We ran PET-OMat-S (machine-learned potential) on AlGeP (space group P3m1, trigonal) and found that its formation enthalpy is -0.36 eV atom⁻¹. We ran DFT (r2SCAN) on MgHgSe2 (space group Pmn21) and found that its formation enthalpy is -0.80 eV atom⁻¹. We ran MACE-MPA-0 (machine-learned potential) on Pb4Ta2O9 (space group P63/m) and found that its formation enthalpy is -2.09 eV atom⁻¹. When Gd3Pd5RhIn3 (space group Imm2) is calculated with DFT (PBEsol), the formation enthalpy is -0.76 eV atom⁻¹. We ran DFT (r2SCAN) on Sr₃Y₂O₆ (space group I4/mmm, tetragonal) and found that its formation enthalpy is -3.22 eV atom⁻¹. We ran PET-OMat-S (machine-learned potential) on ZrSnPtSe6 (space group Cm) (remark: doubtful: it includes the strain energy of another functional's geometry) and found that its formation enthalpy is -0.66 eV atom⁻¹. When Ti₂Cu₃Ga (space group R3̄m, rhombohedral) is calculated with hybrid DFT (HSE06) (remark: doubtful: it includes the strain energy of another functional's geometry), the formation enthalpy is -0.23 eV atom⁻¹. When RbAsCl3F (space group P1) is calculated with hybrid DFT (HSE06), the formation enthalpy is -1.53 eV atom⁻¹. We ran RPA@r2SCAN on Sc₂TiN₃ (space group P3̄m1, trigonal) and found that its formation enthalpy is -1.97 eV atom⁻¹. When In2Al4N3P3 (space group P3m1) is calculated with hybrid DFT (HSE06) (remark: doubtful: it includes the strain energy of another functional's geometry), the formation enthalpy is -0.47 eV atom⁻¹. We ran MACE-MPA-0 (machine-learned potential) on PtNi₂Si₂ (space group P4/mbm, tetragonal) and found that its formation enthalpy is -0.49 eV atom⁻¹. When AgHfPO₅ (space group C2/c, monoclinic) is calculated with DFT (PBEsol), the formation enthalpy is -2.35 eV atom⁻¹.